Computed values

third transition state in the aqueous cleavage of the Si-N bond of SiF3-N(SiH3)2 (a cluster model of silicon nitride) by HF with acetic acid, 3 further explicit waters, etchant at 1 mol/L, its parts already together, associative path; at this point: Si-O forms; ωB97M-V/SMD//B3LYP-D4; Si-N WBO (bond to leaving group) 0.46; central Si atomic charge (IAO) 2.04 e; IAO charge q(N) of the leaving atom -1.11 e; Wiberg bond index (WBI) for the incipient Si–O bond 0.04
the fourth transition state in the aqueous cleavage of the Si-N bond of Si(NH2)3-NH2 (a cluster model of silicon nitride) by water (helped by H2SO4), 3 further explicit waters, etchant at 1 mol/L, its parts already together, associative path; at this point: Si-N breaks; ωB97M-V/SMD//B3LYP-D4; Si-N WBO (bond to leaving group) 0.07; central Si atomic charge (IAO) 1.85 e; IAO charge q(N) of the leaving atom -0.88 e
intermediate in the aqueous cleavage of the Si-N bond of Si(NH2)3-N(SiH3)2 (a cluster model of silicon nitride) by HO2⁻ (keeping its O-O bond), 3 further explicit waters, etchant at 1 mol/L, associative path; at this point: adduct; ωB97M-V/SMD//B3LYP-D4; Si-N WBO (bond to leaving group) 0.65; central Si atomic charge (IAO) 1.69 e; IAO charge q(N) of the leaving atom -1.32 e; Wiberg bond order (WBO) of the new silicon–oxygen bond 0.42
third transition state in the aqueous cleavage of the Si-N bond of Si(NH2)3-N(SiH3)2 (a cluster model of silicon nitride) by two HF, 3 further explicit waters, etchant at 1 mol/L, its parts already together, associative path; at this point: Si-F forms; ωB97M-V/SMD//B3LYP-D4; Si-N WBO (bond to leaving group) 0.67; central Si atomic charge (IAO) 1.77 e; IAO charge q(N) of the leaving atom -1.33 e; Wiberg bond index (WBI) for the incipient Si–F bond 0.14